First-principles data

formula  system  theory  remark  NQCC C_Q for ¹⁷O [MHz]  η_Q
amorphous InGaZnO4  O atom (bonded to 1 In, 1 Ga and 1 Zn; 3.76 Å from the defect) at interstitial H (charge -1; as a hydroxyl; nearest metals Zn at 2.5 Å, Ga at 2.7 Å, Zn at 2.7 Å, In at 2.8 Å and Zn at 2.8 Å)  r²SCAN  such values missed their lab check; a learned potential made the glass; metals trap two of the electrons, and in HSE06 such forms are almost never as stable as charge +1; includes a lasting rearrangement of the glass  5.70  0.07